DFT results

1. SnGe2Si3N8 in C2, neutral Ge vacancy defect, supercell of 28 atoms: PW91 total spin moment m_s of the cell 4 μ_B, largest single-site spin moment (m_max) 0.275 μ_B
2. InGaO3 in R-3, Zn substituting for Ga, 1 in 8: vdW-DF-C09 total spin moment m_s of the cell 1 μ_B, largest single-site spin moment (m_max) 0.114 μ_B